First-principles data

AlMgCa2 in P4/mmm was studied in DFT-r2SCAN, where its Vzz(Ca) equals 0.01 ×10²¹ V/m², its Vzz(Mg) equals 0.32 ×10²¹ V/m², its (Vxx − Vyy)/Vzz at the Mg site equals 0.00, its abs(CQ) for Mg equals 1.52 MHz, its max. NQR freq. (Mg) equals 0.457 MHz and its Vzz(Al) equals -0.79 ×10²¹ V/m². Within DFT-r2SCAN, SnAg2La in Fm-3m is found to have a volume-normalised absorption cross-section of a small spherical particle in water over 400–700 nm of 21 μm²/μm³ and a volume-normalised absorption cross-section of a small spherical particle in water over 700–1350 nm of 5.8 μm²/μm³. TiTaMn4 in F-43m was studied in DFT-r2SCAN, where its mean Mn spin magnetic moment including the spin polarization it induces equals 1.52 Bohr magnetons. Within DFT-r2SCAN, calcium oxyapatite (Ca10O25P6) is found to have a density of 3.09 g/cm³. IrNiCrMo in Pmmm was studied in DFT-r2SCAN, where its ωp equals 5.30 eV, its RMS Fermi velocity equals 5.36 ×10⁵ m/s, its ρ·λ equals 9.81 ×10⁻¹⁶ Ω m², its ħω_p,min equals 4.82 eV, its maximum Drude plasma frequency equals 5.67 eV and its ρ0λ along the best axis equals 9.13 ×10⁻¹⁶ Ω m². Within DFT-r2SCAN, ScSrBaO4 in I4mm is found to have a density of 5.01 g/cm³. Within DFT-r2SCAN, Ni3CaB2 in P6/mmm (remark: metallic, and in good metals electrons carry most of the heat) is found to have a Pugh ratio (K/G) of 2.03, a speed of sound (longitudinal) of 7.04 km/s, a transverse sound velocity of 3.84 km/s, an average sound speed v_avg of 4.28 km/s, a Debye temperature (ΘD) of 575 K and a minimum lattice thermal conductivity of 1.7 W m-1 K-1. Within DFT-r2SCAN, SrKBO3 in P63/mmc is found to have a Vzz(K) of 5.61 ×10²¹ V/m², a (Vxx − Vyy)/Vzz at the K site of 0.00, an abs(CQ) for K of 8.18 MHz, a max. NQR freq. (K) of 4.09 MHz, a Vzz(Sr) of -4.81 ×10²¹ V/m² and a (Vxx − Vyy)/Vzz at the Sr site of 0.00.